Calculated properties

Within ωB97M-V/SMD//B3LYP-D4, the aqueous cleavage of the B-O bond of BF2-OSi(OH)3 (a cluster model of borosilicate glass) by OH⁻ with N(CH3)4⁺ (extra explicit H2O: 3, etchant: 1 mol/L, preassociated, mechanism: associative) (remark: this method missed its lab check; no saddle was found, so a constrained structure stands in for it) is found to have an E_elec rel. to isolated reactants (TS1, B-O formation, 2 × H transfer) of -97.8 kJ mol⁻¹. the aqueous Sc(OH)F(H2O)-OSc(OH)2(H2O) + F⁻ reaction (Sc–O cleavage, Sc2O3 cluster model) (3 extra explicit H2O, [etchant] = 1 M, incoming ligand coordinates to the metal first) was studied in ωB97M-V/SMD//B3LYP-D4 (remark: this method missed its lab check; includes the metal's uptake of water; the metal may hold too few waters; forms with a further bridge, which can be much lower, were left out), where its electronic energy of transition state 1 (scandium–fluorine bond formation) referenced to the infinitely separated reactants equals -143.3 kJ mol⁻¹ and its electronic energy of TS2 (Sc-O bond cleavage) relative to the separated reactants equals -136.6 kJ mol⁻¹. the reaction in which HO2⁻ in water oxidizes the silicon–silicon bond of the Si model cluster Si(SiH3)F2-SiH3 (4 additional explicit water molecules, 1 M etchant, stepwise oxidation) was studied in ωB97M-V/SMD//B3LYP-D4 (remark: this method missed its lab check; no saddle was found, so a constrained structure stands in for it), where its electronic energy of transition state 1 (silicon–oxygen bond formation) referenced to the infinitely separated reactants equals -29.1 kJ mol⁻¹. Within ωB97M-V/SMD//B3LYP-D4, the aqueous SiF3-OSiH3 + F⁻ reaction (Si–O cleavage, SiO2 cluster model) (explicit solvation by 6 further H2O, 1 mol dm⁻³ etchant, by an associative mechanism) (remark: this method missed its lab check; no saddle was found, so a constrained structure stands in for it) is found to have an electronic energy of transition state 1 (silicon–fluorine bond formation) referenced to the infinitely separated reactants of -31.6 kJ mol⁻¹.